Calculated properties

Pb$_{2}$MgWO$_{6}$ (R$\bar{3}$), temperature: 600, bands: hse06, doping: 21 by r2SCAN's bands fitted to HSE06's (with spin-orbit coupling) => HSE06+SOC band gap of the bands used (negative for band overlap) 3.21 eV